DFT results

crystal & symmetry & case & theory & remark & result \\
\hline
a-InGaZnO (In:Ga:Zn = 1:3:2) & - & In atom (with a share of the trapped electrons; neighbours O at 2.28, 2.30, 2.31 and 2.40 Å; nearest metal Ga at 2.81 Å; 3.18 Å from the defect) at interstitial H (charge -1; as a hydroxyl; nearest metals Zn at 2.7 Å, Ga at 2.7 Å, Ga at 2.9 Å, In at 2.9 Å and Ga at 3.2 Å) & LAK on r2SCAN geometries & such values missed their lab check, which had only other elements; a learned potential made the glass; metals trap two of the electrons, and in HSE06 such forms are almost never as stable as charge +1 & quadrupole coupling C_Q of ¹¹⁵In -181 MHz; field-gradient asymmetry η 0.18 \\
cubic TiC (titanium(IV) carbide) & Fm-3m & potassium replacing titanium, rich limits from the elemental reference phases or the onset of spontaneous vacancy formation, neglecting secondary compound phases & DFT (r2SCAN) & not checked against measurements & solution energy (Ti-rich, K from bulk K) 10.62 eV; solution energy (C-rich, K from bulk K) 9.82 eV \\
hydroxylated monoclinic HfO$_{2}$(001) surface (7.6 bridging OH/nm²) & - & C atom (in C9H17N2Zr; bonded to 3 H and N; one of 3 alike) of the adsorbed product of the step O-H* + ZrCp(NMe2)3 → O-Zr(C5H5)(NMe2)2* + HNMe2, adsorbed at a surface density of 0.95 × 10¹⁴ per cm² & r2SCAN ΔSCF on r2SCAN+rVV10 geometries & not checked against measurements; the product may have lower forms & core-level C 1s binding-energy shift (relative to C bonded to 3 H and N in gaseous ZrCp(NMe2)3) -0.62 eV; initial-state part of the C 1s shift (relative to C bonded to 3 H and N in gaseous ZrCp(NMe2)3) 0.49 eV; final-state (screening) part of the C 1s shift (relative to C bonded to 3 H and N in gaseous ZrCp(NMe2)3) -1.11 eV \\
amorphous Ga-Zn oxide (Ga:Zn = 1:1) & - & Ga atom (bonded to 4 O; 3.92 Å from the defect) at interstitial H (charge -1; as a hydroxyl; nearest metals Zn at 2.4 Å, Zn at 2.4 Å, Zn at 2.6 Å, Zn at 2.7 Å and Zn at 3.2 Å) & LAK on r2SCAN geometries & such values missed their lab check; a learned potential made the glass; metals trap two of the electrons; includes a lasting rearrangement of the glass & quadrupole coupling C_Q of ⁷¹Ga -9.5 MHz \\
cubic yttria & #206 & calcium substitutional on yttrium adjacent to a nitrogen substitutional on oxygen (Ca$_\text{Y}$–N$_\text{O}$), charge +2, spin 1, on the Y site with 6 O at a mean 2.28 Å, about C1 symmetry, nucleus: O with 1 N at 1.26 Å, 1 Ca at 2.39 Å and 2 Y at 2.62 to 2.63 Å, 1.26 Å from the atom with the most spin & PBEsol on HSE06 geometries & - & isotropic ¹⁷O hyperfine coupling a -7.84 MHz; axial ¹⁷O hyperfine coupling b (A∥ = a + 2b) 23.4 MHz; quadrupole coupling eQVzz/h of ¹⁷O -7.33 MHz; net spin on the atom (in its Voronoi cell) 0.546 electrons \\
amorphous GeS2 & - & reaction Ge-S + NH3 → Ge-NH2 + H-S of one molecule with one Ge-S bond, at one 2.21 Å bond picked as typical, with the attacked Ge bonded to 4 S, and the leaving S to 2 Ge at an angle of 99° to the bond, at the transition state & r2SCAN+rVV10 & a learned potential made the glass & Bader charge of the attacked Ge 1.55 e; Bader charge of the leaving S -0.56 e; Bader charge of the molecule's N -1.29 e; Bader charge of the transferred H 0.28 e \\
gas-phase dissociative electron attachment e⁻ + SePh2 → SePh⁻ + Ph & - & - & B2GP-PLYP-D3(BJ)//ωB97X-D3(BJ) & not checked against measurements & thermochemical threshold energy at 0 K 0.93 eV \\
decomposition of SiCl$_{3}$N(CH$_{3}$)$_{2}$* into SiCl$_{2}$N(CH$_{3}$)$_{2}$* and Cl* over the Mo/Si-terminated (110) facet of MoSi$_{2}$ in its tetragonal phase & - & - & harmonic transition-state theory on r2SCAN+rVV10//rev-vdW-DF2 & the same calculation in rev-vdW-DF2 missed its lab check on barriers; no saddle was found on the path & log10 of the forward rate constant in s⁻¹ (200 °C) 13.0; log10 of the forward rate constant in s⁻¹ (300 °C) 13.1; log10 of the forward rate constant in s⁻¹ (400 °C) 13.1; log10 of the backward rate constant in s⁻¹ (300 °C, per site at unit coverages) 5.7; log10 of the reaction probability per collision from the gas (300 °C) 0.0 \\
the reactant complex of the gas-phase abstraction Zn(C2H5)2 + O → Zn(C2H4)(C2H5) + OH & - & triplet & ωB97X-D3(BJ) & - & entropy at 298 K and 1 bar relative to the separated reactants -99.8 J/(mol K); Zn-O distance (additional bond between the two reactants) 1.83 Å; Zn-O Mayer bond order (additional bond between the two reactants) 0.89; total Hirshfeld charge on the first reactant's atoms 0.36 e; net spin population on the first reactant's atoms 1.04 \\
H$_{3}$PO$_{4}$-promoted aqueous-phase hydrolysis of the Si-N linkage in the Si(NH$_{2}$)$_{3}$-NHSi(CH$_{3}$)$_{3}$ cluster representing SiCN & - & with 3 extra explicit water molecules and 1 M etchant, via an associative route & ωB97M-V/C-PCM//B3LYP-D4 & this method missed its lab check; the change with temperature is unreliable; probably overstates the barrier, as another protonated group would leave first; another of the molecules may react from a side branch more easily; rough, as its top isn't a saddle; ωB97M-V's Si-N barriers are far below those from measured etch rates & log10 of the Eyring rate per bond in s⁻¹ (80 °C, 1 mol/L of etchant) 8.6; log10 of the Eyring rate per bond in s⁻¹ (160 °C, 1 mol/L of etchant) 7.1 \\
amorphous In-Ga-Zn oxide (In:Ga:Zn = 10:1:1) & - & In atom (bonded to 5 O; 3.58 Å from the defect) at an O vacancy (charge +2; the missing O was bonded to 2 In and 1 Zn; nearest metals Zn at 2.2 Å, In at 2.3 Å, In at 2.9 Å, Ga at 3.0 Å and In at 3.6 Å) & DFT (r2SCAN) & such values missed their lab check, which had only other elements; a learned potential made the glass & quadrupole coupling C_Q of ¹¹⁵In -167 MHz; field-gradient asymmetry η 0.54 \\
diffusion of N interstitials along the Σ5 (310) symmetric tilt boundary with [001] tilt axis in CsCl-type NiAl & - & - & RPBE & not checked against measurements & migration barrier (along [001]) 0.49 eV; migration barrier (along [1-30]) 1.30 eV; migration barrier in the easiest direction minus the bulk's 0.08 eV; migration barrier in the easiest direction minus the bulk's, plus the segregation energy -1.17 eV \\
gas-phase reaction Ta(NH$_{2}$)I$_{4}$ + NH$_{3}$ → Ta(NH$_{2}$)$_{2}$I$_{3}$ + HI & - & - & transition-state theory with Eckart tunneling on PW6B95-D3(BJ)//ωB97X-D3(BJ) & the same calculation in ωB97M-V missed its lab check on rates & log10 of the rate constant in cm³ molecule⁻¹ s⁻¹ (100 °C, high-pressure limit) -18.1; log10 of the rate constant in cm³ molecule⁻¹ s⁻¹ (200 °C, high-pressure limit) -17.1; log10 of the rate constant in cm³ molecule⁻¹ s⁻¹ (300 °C, high-pressure limit) -16.4; log10 of the rate constant in cm³ molecule⁻¹ s⁻¹ (400 °C, high-pressure limit) -15.9 \\
reaction H2* → 2 H* on Ni/Si-terminated NiSi(111) precovered with 1.9 (EtCp) per nm² & - & surface cell area 1.54 nm² & rev-vdW-DF2 & this method missed its lab check on clean surfaces' barriers; the clean surface's cell may differ in width; it binds differently on the clean surface & energy of the transition state less that on the clean surface, both relative to the gas 0.08 eV \\
the gas-phase protolysis In(CH3)3 + (CH3)3CNH2 → In((CH3)3CNH)(CH3)2 + CH4 & - & - & ωB97X-D3(BJ) & - & reaction entropy at 298 K and 1 bar -40.3 J/(mol K); zero-point contribution to the reaction enthalpy -1.3 kJ/mol \\
ordered Hf$_{0.5}$Zr$_{0.5}$O$_{2}$ & #7 & magnesium substitutional on hafnium adjacent to a titanium substitutional on hafnium (Mg$_\text{Hf}$–Ti$_\text{Hf}$), polar orthorhombic phase, Hf and Zr in alternate (001) planes, charge -1, spin 1/2, about C1 symmetry, nucleus: Ti with 7 O at 1.78 to 2.57 Å, part of the defect, 3.8 Å from the atom with the most spin & hybrid DFT (HSE06) & transition-metal guests' couplings missed their lab check; this charge is never the stable one & principal ⁴⁷Ti hyperfine value (smallest in size) 0.04 MHz; principal ⁴⁷Ti hyperfine value (middle in size) 0.18 MHz; principal ⁴⁷Ti hyperfine value (largest in size) 0.32 MHz; core-polarization part of the isotropic ⁴⁷Ti hyperfine coupling -0.04 MHz \\
clean W(110) surface & - & surface W atom (bonded to H and 10 W; level with the adsorbate-free surface's top heavy atom; one of 2 alike) beside the adsorbed product of the step Et* → CH2=CH2* + H* (earlier: Et is adsorbed alone), adsorbed at a surface density of 0.88 × 10¹⁴ per cm² & r2SCAN+rVV10 & the product may have lower forms & bond length W-H 1.91 Å; shortest bond length W-W 2.68 Å; longest bond length W-W 3.16 Å \\
KTO (KTaO$_{3}$) & #221 & decohesion between adjacent (100) planes, cubic perovskite phase, separation between atomic layers spaced 2.00 Å, K/O outer layer on one fracture face and Ta/O outer layer on the other & r2SCAN+rVV10 on r2SCAN geometries & not checked against measurements; may depend on the slab's thickness & relaxed work of separation (both faces together, in the 1×1 cell) 2.92 J/m²; rigid work of separation (both faces together, unrelaxed) 4.34 J/m² \\
HfSiO4 & I41/amd & W on Si's site & r2SCAN with HSE06 band edges & spin-orbit coupling matters here, and is left out; less sure for a partly filled d or f shell; the host's gap may be too narrow & transition level above valence band (-1/-3) 6.06 eV; transition level below conduction band (-1/-3) 1.19 eV \\
4H-silicon carbide & #186 & native carbon interstitial adjacent to a native carbon interstitial (C$_\text{i}$–C$_\text{i}$), N↑ − N↓ equivalent to 0 μB at q = +2 and 1 μB at q = +1 & DD-r2SCAN & such values missed their lab check & vertical emission energy if radiative (electron capture at charge +2) 2.45 eV; vertical photoionization energy (hole release from charge +2) 1.05 eV \\
Ge(110) covered with hydrogen except at the reacting site & - & band of the antisymmetric stretch of H bonded to B and Ge (one mode per cell) at the reacting site after the step B2H6(g) → BH3* + BH3(g) (at two bonded surface atoms (bare Ge and bare Ge)), cell area 1.4 nm² & r2SCAN+rVV10 & the product may have lower forms & share of the named motion in the band 75 % \\
molybdenum mononitride (MoN) & #62 & bound P–vacancy pair, with the vacancy on the Mo site,, vacancy creation plus P insertion beside 3 N, PH$_{3}$ dissociating to supply P and give off H$_{2}$, removed Mo at the pure element's chemical potential & RPBE on rescaled r2SCAN geometries & not checked against measurements; the defect's cell may have distorted, which slightly raises its energy & solution energy (without zero-point energy) 3.52 eV; solution energy (with zero-point energy from r2SCAN) 3.36 eV \\
single Mg adatom at an A-type step on Mg(0001) & - & - & transition-state theory on PBEsol with r2SCAN+rVV10's prefactor & the same calculation in r2SCAN+rVV10 missed its lab check on barriers & rate per path of hopping along the step's foot (25 °C) 6.9e+08 s⁻¹; rate per path of hopping along the step's foot (100 °C) 3.8e+09 s⁻¹; rate per path of hopping along the step's foot (250 °C) 2.7e+10 s⁻¹; rate per path of hopping along the step's foot (400 °C) 8.2e+10 s⁻¹ \\
α-aluminum oxide & #167 & carbon at an interstitial site (C$_\text{i}$), in the lowest-energy configuration along its migration path & hybrid DFT (HSE06) & depends on the cell's size; a rival form or path lies close; not checked against measurements & lowest principal value of the elastic dipole (positive if it expands the crystal) (charge +4, Fermi level at the valence band top) 0.3 eV; middle principal value of the elastic dipole (positive if it expands the crystal) (charge +4, Fermi level at the valence band top) 0.3 eV; highest principal value of the elastic dipole (positive if it expands the crystal) (charge +4, Fermi level at the valence band top) 60.0 eV \\
La:ZrO$_{2}$ in the antipolar Pbca phase, 6.25 cation% La, with compensating V_O on 1.56% of O sites & - & epitaxially strained to the (111) plane of the polar phase at +3% biaxial strain, in its own lowest-energy orientation, single Zr$_{30}$La$_{2}$O$_{63}$ SQS & r2SCAN+rVV10 & not checked against measurements & energy relative to the monoclinic film 25.0 meV per formula unit \\
solid Mo(C5H8N2)(CO)5 (C5H8N2 has SMILES Cn1[c-][n+](C)cc1) & - & molecular crystal, space group Cc, 4 formula units per primitive cell, hypothetical packing copied from the Cr analogue & rev-vdW-DF2 & this method missed its lab check on differences between like compounds; this functional's sublimation energies depend on the pseudopotentials & static sublimation energy (no vibrations) 111.0 kJ/mol; sublimation enthalpy at 298 K 105.5 kJ/mol; energy to separate the crystal into unrelaxed molecules 114.1 kJ/mol; energy change of a free molecule on relaxing from its shape in the crystal -3.1 kJ/mol \\
nitrided SiO2 on the polar faces of 4H-SiC & - & Si atom (bonded to 3 O at 1.61 to 1.66 Å and 1 Si at 2.48 Å; 1.3 Å from the defect's centre; 4.0 Å into the amorphous SiO2 from the interface at the C face (000-1) of 4H-SiC) at an O vacancy (charge 0; 4.3 Å into the amorphous SiO2 from the interface at the C face (000-1) of 4H-SiC) in a stack & PBEsol ΔSCF on HSE06 geometries & atoms' shifts narrowly missed their lab check; one small model of the interface; the frozen core made Si's shifts 12% too large in test molecules; includes this model's interface dipole & core-level Si 2p binding-energy shift (relative to the mean line inside the 4H-SiC without the defect) 1.85 eV; initial-state part of the Si 2p shift (relative to the mean line inside the 4H-SiC without the defect) 0.84 eV; final-state (screening) part of the Si 2p shift (relative to the mean line inside the 4H-SiC without the defect) 1.01 eV \\
a 5-atom Zn cluster on bare θ-TaN(0001), ending in Ta & - & lowest form found, unreacted with the surface & r2SCAN+rVV10 & this method missed its lab check; a larger cell may hold a lower, longer shape; the program warned about an electronic state; the slab's magnetism may be an artefact & binding energy per atom against isolated adatoms (positive if bound) -0.01 eV; energy to detach one atom as an isolated adatom 0.14 eV; energy per atom relative to the bulk metal -0.57 eV; binding energy per atom against free atoms (positive if bound) 2.26 eV; energy to split into adsorbed clusters of 3 and 2 atoms 0.14 eV \\
transition state of the gas-phase protolysis TiCp(OH)2Cl + H2O → TiCp(OH)3 + HCl & - & on the singlet potential energy surface & ωB97X-D3(BJ) & - & magnitude of the imaginary frequency 107 cm-1; total Hirshfeld charge on the first reactant's atoms -0.11 e \\
amorphous GaZnO_x (Ga/Zn = 2/1) & - & H atom (neighbours Ga at 1.72 Å (which has 3 O), Ga at 1.74 Å (4 O); nearest O at 2.69 and 2.82 Å) at an O vacancy holding one H (charge 0; as H on metal; the missing O was bonded to 2 Ga and 1 Zn; nearest metals Ga at 1.8 Å, Ga at 1.9 Å, Zn at 3.3 Å, Ga at 3.3 Å and Ga at 3.3 Å) & LAK on r2SCAN geometries & not checked against measurements; a learned potential made the glass; the structure isn't a minimum in HSE06; it may ionize in a larger cell; this form is never the stable one in HSE06 & isotropic ¹H hyperfine coupling 11.6 MHz; principal ¹H hyperfine value (smallest in size) 9.6 MHz; principal ¹H hyperfine value (middle in size) 9.9 MHz; principal ¹H hyperfine value (largest in size) 15.2 MHz \\
amorphous In-Ga-Zn oxide (In:Ga:Zn = 3:2:1) & - & In atom (with a share of the trapped electrons; neighbours O at 2.16, 2.22, 2.22 and 2.29 Å; nearest metal Zn at 3.01 Å; 1.89 Å from the defect) at an O vacancy (charge 0; the missing O was bonded to 3 In and 1 Zn; nearest metals In at 1.9 Å, Zn at 1.9 Å, In at 2.1 Å, In at 3.2 Å and Zn at 3.5 Å) & HSE06 on r2SCAN geometries & such values missed their lab check, which had only other elements; a learned potential made the glass; it may ionize in a larger cell & quadrupole coupling C_Q of ¹¹⁵In 100 MHz; field-gradient asymmetry η 0.10 \\
aluminum and vanadium co-doped o-HfO$_{2}$ (Pbcn), dopant contents 6.25% Al and 6.25% V of cation sites & - & σ = 0, single SQS configuration, Hf$_{28}$Al$_{2}$V$_{2}$O$_{64}$ & r2SCAN+rVV10 & - & volume per cation site 35.21 Å³ \\